DFT results

The (11-20) face of BiInO<sub>3</sub> (bismuth indate) (space group R3c) (11.7-Å-thick slab) was studied in HISS+SOC (remark: doubtful: it includes the strain energy of another functional's geometry), where its surface energy equals 1.0 J/m2.